Task: estimate the DFT (r2SCAN) result for a substitutional Ir atom in diamond-cubic Ge (#227) (+1 charge state, lattice parameters fixed at experimental values) (remark: such values missed their lab check; one k-point can split like atoms by about 0.3 eV).
Answer: initial-state Ge 2p binding-energy shift from the perfect crystal (mean over 3 atoms 2.4 Å from the defect's centre, the lower in value of 2 sorts there) 0.06 eV, initial-state Ge 2p binding-energy shift from the perfect crystal (one atom 2.4 Å from the defect's centre, the higher in value of 2 sorts there) 0.13 eV and initial-state Ge 2p binding-energy shift from the perfect crystal (mean over 11 atoms 4.0 Å from the defect's centre) 0.16 eV